Computed values

crystal & space group & case & functional & remark & magnetic moment per atom [μB/atom] \\
\hline
MnZrO3 & R-3 & +0.8% uniaxial strain along [1-100] & GGA-PBEsol & - & 0.00 \\
VMoO5 & - & sheet, -2% uniaxial strain in its plane, at right angles to a shortest lattice vector & GGA-PBEsol & doubtful & 0.09 \\